Al2Au3Pd3 (P-62m, hexagonal) by r2SCAN meta-GGA → ρλ product along the least favorable axis 11.3 ×10⁻¹⁶ Ω m²